Simulation summary

In3GaAlPAs4 (space group Cm) / LAK (remark: doubtful: it includes the strain energy of another functional's geometry) / ΔH_mix relative to Ga4AlPAs4 (Imm2) and In4AlPAs4 (Imm2): 6.952 meV/atom
ordered In0.2Ga0.6Al0.2P0.2As0.8 (space group Cm) / r2SCANh (remark: doubtful: it includes the strain energy of another functional's geometry) / ΔH_mix relative to Ga4AlPAs4 (Imm2) and In4AlPAs4 (Imm2): 10.33 meV/atom
In2Ga2AlPAs4 (space group Cm) / vdW-DF (remark: doubtful: it includes the strain energy of another functional's geometry) / ΔH_mix relative to Ga4AlPAs4 (Imm2) and In4AlPAs4 (Imm2): 9.034 meV/atom